Within PET-OMat-S (machine-learned potential), tetragonal CoPt4Ni (P4/mmm) is found to have a V/N of 14.1 Å^3/atom.
Within r2SCAN-L, orthorhombic Sc2SbSe(001) (Pnma) (20.2 Å film) is found to have a WF of 2.46 eV.
tetragonal V7Pt (I4/mmm) was studied in MEAM (force field), where its Voigt–Reuss–Hill shear modulus equals 62.00 GPa, its Hill Young's modulus E_H equals 166.1 GPa, its C11 equals 262.3 GPa, its C12 equals 124.0 GPa, its C13 equals 134.4 GPa and its C33 equals 241.6 GPa.
Within r2SCAN+rVV10, orthorhombic Rb2Pt3S4(110) (Fmmm) (11.0 Å film) is found to have a WF of 4.17 eV.
Copper substituting for magnesium (next to 1 Mg, 3 Ru and 12 Zn) in trigonal Mg3RuZn8 (P3m1) (1 in 9) was studied in WC, where its density of states within about 0.4 eV of the Fermi energy equals 0.247 states/eV per atom.
Within AM05, a neutral F vacancy in Rb2NaVF6 (Fm-3m) (30-atom cell, from the pure elements) (remark: doubtful: it includes the strain energy of another functional's geometry) is found to have a formation enthalpy of 5.71 eV.
Within rMS-RPBEl, 4H-BaRuO3 (P63/mmc) is found to have a density of states within about 0.4 eV of the Fermi energy of 0.585 states/eV per atom.
Within r2SCAN-L, tetragonal ZrCr2Al4(101) (I4/mmm) (11.8 Å film) (remark: doubtful: it includes the strain energy of another functional's geometry) is found to have a surface energy σ of 1.67 J/m2.
Within PET-OMAD-S (machine-learned potential), molybdenum substituting for tungsten (5-fold site) in triclinic Ag2W2O7 (P-1) (1 in 8) is found to have an energy of substitution of 0.62 eV.
Within r2SCAN+rVV10, trigonal PdNi2(10-11) (P-3m1) (8.8 Å film) is found to have a WF of 4.69 eV.
Within PBEsol+D3(BJ), lanthanum substituting for barium in tetragonal Ba2MgGa7 (P-4m2) (25% La) (remark: doubtful) is found to have a density of states within about 0.4 eV of the Fermi energy of 0.328 states/eV per atom.
tetragonal Ta3Au (P4/mmm) was studied in r2SCAN+rVV10, where its density of states within about 0.2 eV of the Fermi energy equals 0.864 states/eV per atom and its average Fermi velocity equals 3.770 10⁵ m/s.
Arsenic substituting for tellurium (site 1 of 4) in trigonal ordered Hf0.5Ti0.5SeTe (P3m1) (1 in 12) was studied in SCAN+rVV10 (remark: doubtful: it includes the strain energy of another functional's geometry), where its energy of substitution equals 0.61 eV.
Selenium substituting for antimony in monoclinic Cs2SnSb2 (C2/c) (1 in 12) was studied in r2SCAN0, where its theoretical largest gap near E_F equals 1.415 eV, its theoretical energy of the lowest unoccupied state relative to the highest occupied state equals 1.415 eV, its net spin magnetisation per cell equals 1 μB and its maximum atom-resolved spin moment equals 0.154 μB.
A (110)-oriented slab of SrZrPt2 (about 10 Å thick (on the ordered crystal's own axes)) was studied in TASK, where its WF equals 2.30 eV.
A neutral vacancy on the platinum sublattice in orthorhombic Ti3Pt2PdZnIn2 (Amm2) (27-atom cell) was studied in r2SCAN, where its density of states within about 0.4 eV of the Fermi energy equals 0.721 states/eV per atom.
Within LDA, the (010) surface of Ag2Zn2TeO6 (C2/m) (13.8 Å film) is found to have a theoretical E_g^dir of 0.900 eV.
Niobium substituting for titanium in rhombohedral CaTiSb2 (R-3m) (1 in 7) was studied in BEEF-vdW, where its density of states within about 0.4 eV of the Fermi energy equals 0.534 states/eV per atom.
orthorhombic Hf2Ag7Au (Amm2) was studied in r2SCAN, where its mean bond length at the Ag site for 10-fold coordination equals 2.898 Å.
Within PBEsol, a neutral O interstitial in NaSeAsS (Cc) (32-atom cell, from the pure elements) is found to have a formation enthalpy of -0.78 eV.
Within optB88-vdW, a neutral Sb vacancy in Ba2Mg4Sn3Sb (P-4m2) (40-atom cell) is found to have a density of states within about 0.4 eV of the Fermi energy of 0.246 states/eV per atom.
Within LDA, tetragonal BaSr4Au2O8 (I4/mmm) (remark: doubtful: it includes the strain energy of another functional's geometry) is found to have a mixing enthalpy with respect to I4/mmm Ba5Au2O8 and I4/mmm Sr5Au2O8 of -8.989 meV per atom.
Within TASK, tetragonal CaIrSn(100) (P4/nmm) (11.0 Å film) is found to have a theoretical band gap of 0.00 eV.
orthorhombic Ba3MgGe2 (Ibam) was studied in SevenNet-0+D3(BJ) (machine-learned potential), where its E_f equals -0.54 eV atom⁻¹.